1. Na2H3CO4F in P21/m, No. 11: PBEsol me* 0.59 mₑ
2. Li2BiNbO6 in R3, -1.5% biaxial strain in the (0001) plane: PBEsol me* 0.76 mₑ